| formula | space group | system | theory | vacuum work function [eV] |
|---|---|---|---|---|
| PdNi3 | C2/m, no. 12 | (010)-oriented surface, film thickness 6.4 Å | GGA-PBEsol | 4.66 |
| Sc5AsSe5 | C2/m, no. 12 | (100)-oriented surface, film thickness 11.4 Å | HSE | 3.59 |
| HfTaNb | I4mm, no. 107 | (100)-oriented surface, film thickness 5.0 Å | r2SCAN+SOC | 3.53 |
| Ti7Ni6 | R-3m, no. 166 | (10-11)-oriented surface, film thickness 4.1 Å | HSE | 4.01 |